α-cristobalite SiO2(101) with 4.9 single silanols per nm², reaction O-H* + Mg(EtCp)2 → O-Mg(EtCp)* + EtCpH (first ligand exchange), 1.63 nm² cell / transition-state theory on rev-vdW-DF2//r2SCAN+rVV10 (remark: r2SCAN+rVV10 missed its lab check on barriers; the products lie above the transition state) / log10 of the first-order rate constant in s⁻¹ for barrier crossing from the adsorbed state at 100 °C 11.4 / log10 of the first-order rate constant in s⁻¹ for barrier crossing from the adsorbed state at 200 °C 11.7 / log10 of the first-order rate constant in s⁻¹ for barrier crossing from the adsorbed state at 300 °C 11.9 / log10 of the first-order rate constant in s⁻¹ for barrier crossing from the adsorbed state at 400 °C 12.0